First-principles data

SiS2 (silicon(IV) sulfide) (space group P2_1/c) by HSE06+D3(BJ) -> lowest optical-branch frequency at the BZ center (negative for an imaginary mode) 85.65 cm⁻¹